dehydrated a-SiO<sub>2</sub> surface carrying free OH groups (1.4 per nm²) alongside strained, exposed Si atoms, Si atom (bonded to 3 O and C) of intact adsorbed SiPh(OMe)3, adsorbate coverage of 0.69 per nm² by r2SCAN+rVV10 (remark: one small patch, and a learned potential made the glass; the surface is metastable, as it has a lower form; at best metastable, as a reacted form is lower) → smallest bonded Si–O distance 1.60 angstrom, longest Si–O bond 1.73 angstrom, bond length d(Si-C) 1.84 angstrom, perpendicular height above the outermost heavy atom of the adsorbate-free substrate 1.2 angstrom